At the DFT (PBEsol) level, Cs2SiH6 [Fm-3m] shows a lowest ω_opt(Γ) (< 0 if imaginary) of 69.76 1/cm. At the r2SCAN meta-GGA level, Pt5Se8Te2 [P3m1] shows an electronic density of states near the Fermi level (within about 0.4 eV) of 0.303 states/eV per atom. According to DFT (PBEsol), the (11-20) surface of CsLaTe2 [R-3m] (11.7 Å film) has a calculated bandgap of 1.4 eV. According to DFT (PBEsol), a slab cut parallel to the (11-20) plane of SrAu2AgAl2 intermetallic (around 9 angstroms thick, outermost silver swapped out for lithium) has an electron work function of 3.9 eV. According to r2SCAN meta-GGA, the (010) facet of MnPt2Zn8 intermetallic [Immm] (slab thickness = 10.5 Å) (remark: not the ground state) has an electron work function of 4.4 eV. At the DFT-LDA level, Ti4NO [I4_1md] shows an electronic density of states near the Fermi level (within about 0.4 eV) of 0.570 states/eV per atom. According to OFR2, Fe4ZnGaC2 [P-6m2] has an electronic density of states near the Fermi level (within about 0.4 eV) of 0.616 states/eV per atom, a spin polarization near the Fermi level of -53.23 % and a largest local magnetic moment (spin contribution) of 1.439 Bohr magnetons. According to PBEsol+D3, ordered Mg0.2Cd0.8Te [R3m] has a hole eff. mass (directional harmonic avg.) of 0.197 m₀. At the HSE06 hybrid DFT level, the Ag_{Ir} defect in calcium iridium platinum silicide CaIrPtSi2 [Cmme] (1 out of 6) shows an electronic density of states near the Fermi level (within about 0.4 eV) of 0.286 states/eV per atom. At the DFT (PBEsol) level, AuPd2InSn2 intermetallic [P-3m1] shows an enthalpy of formation of -0.3 eV per atom. At the HSE06 hybrid DFT level, the osmium germanide OsGe [P2_13] shows a hole eff. mass (directional harmonic avg.) of 0.756 m₀ and a median energy of optical excitations of 4.334 eV. According to SevenNet-0 (machine-learned potential), the Sn_{Sb} defect (site 3 of 3) in ordered Ga0.8Al0.2As0.4Sb0.6 [Cm] (1 out of 9) has a substitution energy E_sub of 0.5 eV. According to r2SCAN+rVV10, the V_{Ru}^{×} defect (next to 9 Al, 1 Ni and 4 Ru) in Ru2NiAgAl6 intermetallic [Amm2] (30-atom cell, chemical potentials of the pure elements) has a defect formation enthalpy ΔH_f of 2.3 eV. At the r2SCAN meta-GGA level, the (100) facet of zirconium platinum silicide Zr2PtSi2 [Immm] (slab thickness = 7.6 Å) shows a nearest-neighbor distance averaged over all atoms of 2.548 Å, a film thickness t from the outermost nuclear positions of 5.697 Å and a separation of the closest pair of atoms of 2.352 Å. At the r2SCAN meta-GGA level, a slab cut parallel to the (110) plane of HfPd2Sn intermetallic (ca. 9 Å thick) shows a calculated bandgap of 0.0 eV. According to MACE-MPA-0+D3(BJ) (machine-learned potential), the Ag_{Ti} defect in orthorhombic perovskite barium titanium oxide (1 out of 8) has a substitution energy E_sub of 10.7 eV.